According to r2SCAN, AgZnSn in I4/mmm has an ε″ (interband, 3 eV) of 9.0 and an ε″ (interband, 5 eV) of 3.3. At the r2SCAN level, HoRhIn5 in P4/mmm shows an ε″ (interband, 3 eV) of 13 and an ε″ (interband, 5 eV) of 6.6. At the r2SCAN level, MgNi$_4$Zn in F-43m shows a bare Drude plasma energy of 4.87 eV, an energy of the lowest plasmon mode of 11.75 eV, a plasmonic quality factor −ε$_1$/ε$_2$ at 633 nm of 0.52, an opaque-surface solar absorptance α$_{sol}$ of 32 %, a visible light transmittance of a 10 nm film of 26 % and a ⟨ε$_2$^inter⟩ (800–2500 nm) of 34. According to r2SCAN+U, FrFeMo$_2$O$_8$ in P-3 has a m$_h$ (∥ ab) of 5.8 m_0. According to r2SCAN, BaAgAl$_2$ in R-3m has a bare Drude plasma energy of 4.26 eV, a lowest bare plasma energy over all polarisations of 2.84 eV, an energy of the lowest plasmon mode of 10.15 eV, an opaque-surface solar absorptance α$_{sol}$ of 50 %, a visible light transmittance of a 10 nm film of 40 % and a width of the energy range where the principal components of Re ε differ in sign of 0.00 eV. According to r2SCAN, Nb$_4$NiP in P4/mcc has a density of states at the Fermi level of 0.72 per eV per atom. According to r2SCAN+U+rVV10 shifted to the HSE06 gap, CrVI$_4$ in P-1 has a n(0) of 2.15, a clamped-ion dielectric permittivity ε(∞) of 4.63, an index of refraction n for 589 nm light of 2.28, a long-wavelength Δn of 0.131, a birefringence at 589 nm of 0.192 and a direct absorption onset at α = 1 μm⁻¹ of 2.24 eV. According to r2SCAN, Ru$_3$Ga$_2$Ge in Cmmm has an ε″ (interband, 3 eV) of 13 and an ε″ (interband, 5 eV) of 6.1. According to r2SCAN, Ti$_4$Ga$_2$CO in P-3m1 has a d$_{NN}$(Ti–C) of 2.09 angstrom, a d$_{NN}$(Ti–O) of 2.12 angstrom and a d$_{NN}$(Ti–Ga) of 2.74 angstrom. At the r2SCAN level, Pd$_5$Pt$_2$Cu in Immm (remark: metallic, and in good metals electrons carry most of the heat) shows a ratio of bulk to shear moduli (K/G) of 3.37, a v$_l$ of 4.53 km s⁻¹, a shear wave velocity of 2.09 km s⁻¹, an average acoustic velocity of 2.35 km s⁻¹, a θ$_D$ of 287 K and a minimum lattice thermal conductivity κ$_{min}$ of 0.81 W m⁻¹ K⁻¹. At the r2SCAN+rVV10 shifted to the HSE06 gap level, C18H32CdN6O6S2 in P-1 shows an index of refraction at 589 nm along a principal axis tilted 55° from b of 1.60, a refractive index at 589 nm for light polarized at 37° to a of 1.79 and a refractive index at 589 nm at 34° to the c axis of 1.84. According to r2SCAN, TiCo3Zn2 in Cmmm has a net spin moment of 0.00 μ_B/atom.